crystal; case; method; remark; ¹⁷O quadrupolar coupling constant C_Q [MHz]
low-density a-InGaZnO₄ (ρ = 5.53 g/cm³); "O atom (bonded to 1 Ga and 2 Zn; 3.63 Å from the defect) at interstitial H (charge +1; as a hydroxyl; nearest metals In at 2.5 Å, Zn at 2.6 Å, Zn at 2.8 Å, Ga at 2.9 Å and Zn at 3.2 Å)"; HSE06 on r²SCAN geometries; "such values missed their lab check; a learned potential made the glass"; 5.67